Computed values

* 2H-SiC: PET-OMAD-S (machine-learned potential) bulk modulus 213 GPa; vs measured: SiC (phase not stated): bulk modulus = 224 GPa
* BaS in P63/mmc, started as wurtzite: PET-OMAD-S (machine-learned potential) energy of formation -1.99 eV/atom; vs measured: BaS (NaCl type, Fm-3m): formation enthalpy = -443.5 kJ/mol, or -2.298 eV/atom (298 K)
* Sr2MnTeO6 in C2/m: PBE (remark: doubtful: it includes the strain energy of another functional's geometry) energy of formation -2.03 eV/atom
* WMo3Te8 in Pm, -1% uniaxial strain along [010]: PBE density of states within about 0.4 eV of the Fermi level 0.362 states/eV per atom